First-principles data

Task: estimate the HSE result for Pt on Zn's site in wurtzite ZnO (space group P63mc) (charge +2, spin 1, about C3v symmetry, nucleus: Zn with 4 O at 1.94 to 2.02 Å, 3.36 Å from the atom with the most spin, mean of 6 alike) (remark: the ground state is unsure; the isotropic part lacks core polarization).
Answer: principal component of A(⁶⁷Zn) with the smallest absolute value -0.02 MHz, zinc-67 hyperfine interaction along the principal axis of intermediate coupling strength -1.33 MHz and ⁶⁷Zn principal hyperfine coupling constant (largest in magnitude) -2.40 MHz

Q: What does HSE give for the Sn_Ga-V_Ga complex in InGaZnO₄ (IGZO) (space group P2/m, monoclinic) (Ga and Zn ordered in rows, charge -1, spin 1/2, about C1 symmetry, nucleus: Zn with 4 O at 1.96 to 1.99 Å, 1.99 Å from the atom with the most spin) (remark: this charge is never the stable one; the isotropic part lacks core polarization)?
A: The principal component of A(⁶⁷Zn) with the smallest absolute value is -14.2 MHz, the zinc-67 hyperfine interaction along the principal axis of intermediate coupling strength is -15.1 MHz and the ⁶⁷Zn principal hyperfine coupling constant (largest in magnitude) is -18.5 MHz.

Task: estimate the HSE result for a Zn_Ga center in wurtzite gallium nitride (charge 0, spin 1/2, about Cs symmetry, nucleus: Zn with 4 N at 1.98 to 2.15 Å, part of the defect, 2.15 Å from the atom with the most spin) (remark: the isotropic part lacks core polarization).
Answer: principal component of A(⁶⁷Zn) with the smallest absolute value -36.8 MHz, zinc-67 hyperfine interaction along the principal axis of intermediate coupling strength -59.0 MHz and ⁶⁷Zn principal hyperfine coupling constant (largest in magnitude) -60.1 MHz